At the DFT (r2SCAN) level, orthorhombic AgCd2GaO4 (Pmn2_1) shows a me* of 0.17 mₑ. According to hybrid DFT (HSE06), monoclinic Ba4SbICl4 (Cm) has a me* of 0.83 mₑ. According to DFT (r2SCAN), half-Heusler HfPtGe has a me* of 1.01 mₑ. At the DFT (PBEsol) level, monoclinic ordered RaMg2Se2.5S0.5 (C2) shows a me* of 0.39 mₑ. According to r2SCAN+rVV10+SOC, tetragonal MgBeSi2As4 (I-4) has a me* of 0.38 mₑ. At the mBJ level, orthorhombic ScGeNO2 (Imma) shows a me* of 0.95 mₑ. According to HISS, tetragonal PtZnSi4N4 (P4_2/mcm) has a me* of 2.34 mₑ. At the SCAN+rVV10 level, AlGaTe5 (I-4) shows a me* of 0.43 mₑ. At the DFT (r2SCAN) level, tetragonal ordered Mg0.25Cd0.5Zn0.25Te (P-42m) shows a me* of 0.13 mₑ. At the DFT (r2SCAN) level, orthorhombic ordered Ga0.5Al0.5P0.25Sb0.75 (Fmm2) shows a me* of 0.14 mₑ. At the hybrid DFT (HSE06) level, tetragonal ordered YSc0.5In0.5N2 (P4/mmm) shows a me* of 0.11 mₑ. According to DFT (r2SCAN), rhombohedral ordered KRbSe0.5Te0.5 (R3m) has a me* of 0.33 mₑ. At the r2SCAN+D4 level, monoclinic BaSrZnTeO6 (Cm) shows a me* of 0.28 mₑ. According to WC, rhombohedral RbBrCl2 (R-3m) has a me* of 0.99 mₑ. At the hybrid DFT (HSE06) level, rhombohedral LuGaO3 (R-3c) shows a me* of 0.37 mₑ. According to DFT (PBEsol), triclinic ordered ZnSn0.75Ge0.25N2 (P1) has a me* of 0.07 mₑ.